Computed values

We ran transition-state theory on optB88-vdW//r²SCAN+rVV10 on bis(cyclopentadienyl)ruthenium adsorbed on bare a-HfO2 (1.19 nm² cell) (remark: not checked against measurements; one patch of a glass that a learned potential made) and found that its Arrhenius activation energy of molecular desorption (250 °C) is 1.02 eV, its log10 of the rate constant of molecular desorption in s⁻¹ (150 °C) is 4.5, its log10 of the rate constant of molecular desorption in s⁻¹ (250 °C) is 6.9, its log10 of the rate constant of molecular desorption in s⁻¹ (350 °C) is 8.4 and its log10 of the rate constant of molecular desorption in s⁻¹ (450 °C) is 9.5.